First-principles data

We ran HSE06 on an Al_Si center in β-silicon nitride (space group P6_3/m, No. 176) (M_tot = 1 μ_B at q = 0, M_tot = 0 μ_B at q = -1) and found that its (0/−1) thermodynamic transition level above the valence band edge is 0.59 eV and its (0/−1) thermodynamic transition level below the conduction band edge is 5.18 eV.

We ran PBEsol on rescaled r2SCAN geometries on a He_i center in molybdenum (space group Im-3m, No. 229) (He partial pressure 1 bar, compound phases not considered) (remark: not checked against measurements) and found that its log₁₀ ceq (dissolved He atoms per host atom, T = 100 °C) is -75.9, its log₁₀ ceq (dissolved He atoms per host atom, T = 400 °C) is -44.5 and its log₁₀ ceq (dissolved He atoms per host atom, T = 800 °C) is -29.9.

We ran r2SCAN+rVV10 on tetrakis(dimethylamido)zirconium adsorbed on a full inhibitor layer of (dimethylamino)trimethylsilane (bound by SiMe3(NMe2) + H* → SiC3H9* + C2H7N; 2.8 per nm²) on amorphous SiO2 with 4.1 OH per nm² (1.45 nm² cell) (remark: one patch of a glass that a learned potential made; the slab has a lower form) and found that its closest-contact distance r_min from adsorbate H to inhibitor H is 2.18 angstrom, its height of the precursor's Zr relative to the undisturbed layer's topmost non-H atom is 1.8 angstrom and its adsorbate net charge from Bader analysis is 0.02 e.

We ran r2SCAN+rVV10//rev-vdW-DF2 on the reaction NiCp(NO)* → Ni(NO)* + (Cp)* on Al/Ni-terminated NiAl(110) (remark: this method puts whole depositions too far uphill) and found that its energy of reaction with all species adsorbed separately is 1.33 eV.